Calculations on a film of monoclinic Ta$_2$O$_5$(100) on hexagonal MoS$_2$(0001) with r²SCAN+rVV10 yield an interface separation energy of 0.386 J m-2, a shortest film–substrate distance of 2.98 angstrom and an interface dipole potential step ΔV of 0.100 eV. Calculations on In(101) on LiF(001) (rock salt structure) with r²SCAN+rVV10 (remark: this method failed a lab check: a work of adhesion's change between two substrates) yield a work of interfacial separation per unit area of 0.290 J m-2, a metal–substrate work of adhesion W$_a$ (not exceeding 2σ_metal) of 0.291 J m-2 and a wetting angle of 116 degrees.